Simulation summary

* wurtzite AlN, Sc-Ge pair (Sc_Al–Ge_Al), charge 0, spin 1/2, about C1 symmetry, nucleus: N with 3 Al at 1.88 to 1.91 Å and 1 Ge at 1.93 Å, 1.93 Å from the atom with the most spin: r2SCAN on HSE06 geometries (remark: this charge is never the stable one) C_Q(¹⁴N) 1.71 MHz, spin density integrated over the atom's Voronoi cell 0.089 electrons
* beta-Si3N4 (space group P6_3/m), P-Mg pair (P_Si–Mg_Si), charge +1, spin 1, about C1 symmetry, nucleus: N with 2 Si at 1.74 Å and 1 Mg at 1.98 Å, with the most spin: r2SCAN on HSE06 geometries C_Q(¹⁴N) 4.58 MHz, spin density integrated over the atom's Voronoi cell 0.688 electrons
* wurtzite GaN, vacancy-Sc pair (Va_Ga–Sc_Ga), charge -1, spin 1, about Cs symmetry, nucleus: N with 3 Ga at 1.92 to 1.93 Å, with the most spin, mean of 2 alike: r2SCAN on HSE06 geometries C_Q(¹⁴N) 3.65 MHz, spin density integrated over the atom's Voronoi cell 0.792 electrons